DFT-LDA predicts that Al2 Mo3 Ti3 (Pmm2) (in the W3Mo3Al2 lattice) has a density of states within about 0.2 eV of the Fermi level of 1.323 states/eV per atom.

DFT (r2SCAN) predicts that Al3 Ge2 Pd1 Sr3 (P-62m) (remark: doubtful) has a density of states within about 0.2 eV of the Fermi level of 0.415 states/eV per atom.